Computed values

* amorphous SiOₓ with x = 1.75 (modelled as Si40O70), reaction Si-Si + NH3 → Si-NH2 + H-Si of one molecule with one Si-Si bond, at one 2.3 Å bond picked for a low product, with the attacked Si bonded to 3 O and 1 Si, and the leaving Si to 3 O and 1 Si at angles of 110°, 110° and 111° to the bond: rev-vdW-DF2 on r²SCAN+rVV10 geometries (remark: not checked against measurements; the glass is a bond-switching model) energy of the pre-reaction complex relative to the gas-phase molecule and the bare glass 0.02 eV
* La2Si2O7 in non-crystalline form, reaction La-O + NH3 → La-NH2 + H-O of one molecule with one La-O bond, at one 2.16 Å bond picked for a low transition state and for a low product, with the attacked La bonded to 6 O, and the leaving O to 3 La at angles of 127° and 138° to the bond: rev-vdW-DF2 on r²SCAN+rVV10 geometries (remark: not checked against measurements; a learned potential made the glass; the search is unsure in glasses with a metal) energy of the pre-reaction complex relative to the gas-phase molecule and the bare glass -1.00 eV